Calculated properties

According to ωB97M-V//ωB97X-D3(BJ), electron-impact cracking of WF3Cl gas to WF3⁺ + Cl + 2e⁻ (remark: not checked against measurements; a ground state's spin is unsure; spin-contaminated) has an Eth (thermochemical, 0 K) of 12.27 eV. According to r2SCAN+rVV10, (cyclopentadienyl)tris(dimethylamido)zirconium adsorbed on amorphous SiO2 with 4.1 OH per nm² (1.45 nm² cell) (remark: not checked against measurements; one patch of a glass that a learned potential made; the slab has a lower form) has a molecular ΔE_ads (negative for binding) of -1.37 eV. According to r2SCAN on HSE06 geometries, the V_Al defect in α-aluminum(III) oxide (No. 167) (charge 0, spin 3/2, about C3 symmetry, nucleus: Al with 6 O at 1.84 to 1.99 Å, 1.87 Å from the atom with the most spin, mean of 3 alike) (remark: the ground state is unsure) has a ²⁷Al quadrupolar coupling constant of -1.95 MHz and a ∫(ρ↑ − ρ↓) dV over the atom's Voronoi cell of -0.005 electrons. At the harmonic transition-state theory on r2SCAN+rVV10//rev-vdW-DF2 level, the reaction CH3NH* → CH3* + NH* on W(110) (remark: the same calculation in rev-vdW-DF2 missed its lab check on barriers) shows a log10(kf/s⁻¹) at 200 °C of 1.0, a log10(kf/s⁻¹) at 300 °C of 3.2, a log10(kf/s⁻¹) at 400 °C of 4.7 and a log10 of the backward rate constant in site⁻¹ s⁻¹ at 300 °C and unit coverages of -12.6. At the harmonic transition-state theory on r2SCAN+rVV10//rev-vdW-DF2 level, the reaction cyclo[CCCCHCHCH]* → CCHCHCHCC* on Mo(321) (remark: the same calculation in rev-vdW-DF2 missed its lab check on barriers; the barrier may be too low, as DFT didn't follow the whole path) shows a log10(kf/s⁻¹) at 200 °C of 7.8, a log10(kf/s⁻¹) at 300 °C of 8.7, a log10(kf/s⁻¹) at 400 °C of 9.3 and a lg(k_rev/s⁻¹) at 300 °C of -0.1. According to r2SCAN-D4//ωB97X-D3(BJ), gaseous SiCl2Br (name: bromodichlorosilyl radical) has an adiabatic ionisation energy of 7.88 eV. At the r2SCAN+rVV10 level, wurtzite GaN alloyed with Lu at 16.7% of the cation sites ((0001) film at +3% biaxial strain, one quasi-random Ga40Lu8N48 cell, single domain) (remark: not checked against measurements) shows a stress-form piezoelectric constant (e33) of 1.92 C m⁻², a stress-form piezoelectric constant (e31) of -0.33 C m⁻², a stress-form piezoelectric constant (e15) of -0.13 C m⁻² and an e31,f of -1.13 C m⁻². According to scalar-relativistic r2SCAN, the isolated neutral Co–Rh diatomic system (lowest electronic state found, classical scattering by the repulsive part of the potential, Co striking Rh at rest, by laboratory energy) (remark: not checked against measurements) has a nuclear stopping cross section per target atom at a projectile energy of 157 eV of 271 eV Å², a nuclear stopping cross section per target atom at a projectile energy of 472 eV of 526 eV Å², a nuclear stopping cross section per target atom at a projectile energy of 1573 eV of 1000 eV Å² and a nuclear stopping cross section per target atom at a projectile energy of 4718 eV of 1640 eV Å². According to PBE0-D3(BJ)/SMD//B3LYP-D4, the aqueous reaction CH3C(O)OOH + H14Si9 (SMILES [SiH2]1[SiH]2[SiH2][SiH]3[SiH2][SiH]1[SiH2][SiH]3[SiH2]2) → CH3COOH + H14OSi9 (SMILES O1[SiH]2[SiH2][SiH]3[SiH2][SiH]1[SiH2][SiH]([SiH2]2)[SiH2]3) (undissociated molecules at 1 mol/L in pure water, no explicit solvent) (remark: checked against only a few measurements) has a ΔG at 25 °C of -446.7 kJ/mol. According to RPBE on rescaled r2SCAN geometries, a free-standing 0.66 nm thick (111) film of Rh (Fm-3m) (3 atomic layers, with 8 H atoms/nm² adsorbed in an ordered layer on the top face, 300 K, current along [10-1]) (remark: not checked against measurements; functionals differ widely on its moments) has a width-normalised ballistic conductance for a chemical potential shift of -0.2 eV of 16.7 G₀/nm, a width-normalised ballistic conductance for a chemical potential shift of -0.1 eV of 15.9 G₀/nm, a width-normalised ballistic conductance for a chemical potential shift of +0.1 eV of 15.4 G₀/nm and a width-normalised ballistic conductance for a chemical potential shift of +0.2 eV of 14.7 G₀/nm. According to PBE0-D3(BJ)/SMD//B3LYP-D4, combined attack by HF(aq) and H3O⁺(aq) on the SiON model cluster Si(OSiH3)2(NH2)-NHSiH3 with rupture of the Si–N bond (3 further explicit waters, etchant at 1 mol/L, its parts already together, associative path) (remark: this method missed its lab check; the change with temperature is unreliable; probably overstates the barrier, as another protonated group would leave first; another path, with a much lower barrier, may be taken instead; ωB97M-V's Si-N barriers are far below those from measured etch rates) has a log₁₀(k_TST/s⁻¹) per bond (80 °C, [preassociated etchant] = 1 M) of 8.3. At the r2SCAN level, the Os2Al3-type Ru2Al3 80° (5 1 2)/(1 -1 -10) asymmetric GB shows an excess volume per unit area of 0.45 angstrom, a shortest Al-Al contact of 2.55 angstrom, a minimum Al–Ru separation of 2.36 angstrom and a shortest Ru-Ru contact of 2.49 angstrom.